Crystal; System; Method; Remark; Result
non-polar orthorhombic (Pbcn) Hf0.5Zr0.5O2 with Sr on 3.12% of the cation sites and Ta on 6.25% of the cation sites; stress-free, one quasi-random Zr15Hf14Ta2SrO64 cell; PBEsol; not checked against measurements; "min(apc, bpc, cpc) 4.953 Å; middle pseudocubic lattice parameter 5.202 Å; longest pseudocubic axis 5.696 Å"
pristine (0001) surface of hexagonal La2O3; ordered monolayer of the carboxylic acid C11H5F17O2 (R-COOH → RCOO* + H*, R = 1H,1H,2H,2H-perfluorodecyl, H* on a surface anion), packing density 2.49 molecules/nm², 1 per supercell; rev-vdW-DF2; "this kind of calculation missed its lab check; such changes were mostly too negative; includes a rearrangement of the surface"; coating-induced vacuum level shift without band bending 0.44 eV
single F-for-O substitution in an amorphous oxide with cation composition In:Ga:Zn = 1:4:1; defect charge +1, fluoride anion with Ga–F and In–F bonds of 1.91 and 2.44 Å, respectively; r2SCAN; a learned potential made the glass; "highest local vibrational mode frequency of the defect (harmonic, frozen host) 383 1/cm; QTAIM charge of that F atom -0.80 e"
diamond cubic silicon; Au_Si–Se_Si center, +1 charge state, spin-1, near-C_3v symmetry; HSE06; the ground state is unsure; "N↑ − N↓ summed over all Au atoms 0.37 electrons; N↑ − N↓ summed over all Se atoms 0.02 electrons; N↑ − N↓ summed over all Si atoms 1.61 electrons"
clean Al(111); "Cl atom (in Cl4W; bonded to W, and to Al of the surface; one of 2 alike) of the adsorbed product of the step WCl5 → WCl4* + Cl*, adsorbed at a surface density of 0.91 × 10¹⁴ per cm²"; r2SCAN+rVV10; the product may have lower forms; "bond length d(Cl-W) 2.45 Å; Cl–Al(surf) bond length 2.32 Å; vertical offset Δz from the highest non-H atom of the pre-adsorption surface 2.6 Å"
the reactant complex of the gas-phase protolysis Ru(EtCp)(dmpd) + HCOOH → Ru(HCOO)(dmpd) + EtCpH; "singlet; EtCpH: 1-ethylcyclopentadiene, dmpd: 2,4-dimethylpentadienyl"; PW6B95-D3(BJ)//ωB97X-D3(BJ); not checked against measurements; ΔH(298 K) relative to separated reactants -39.6 kJ mol⁻¹
α-cristobalite SiO2(101) with 4.9 single silanols per nm²; "C atom (in a molecule with no bond to the surface; bonded to 3 F and C; one of 2 alike) of intact adsorbed hexafluoroacetylacetone (enol), coverage 0.61 per nm²"; PBEsol ΔSCF on r2SCAN+rVV10 geometries; not checked against measurements; ΔBE(C 1s) relative to the C bonded to 3 F and C in gaseous hfacH, average of 2 such atoms -0.19 eV
reaction HF + Mo(O)2(OH)(NHMo(O)2(OH)) → Mo(O)2(OH)(NH2) + Mo(O)2F(OH) in aqueous solution; 1 mol dm⁻³ in pure water, undissociated forms, no explicit solvent; DLPNO-CCSD(T)/CBS//B3LYP-D4 plus ωB97M-V/SMD solvation; "checked against only a few measurements; the continuum hydrates HF too weakly"; ΔG of reaction (25 °C) -83.5 kJ mol⁻¹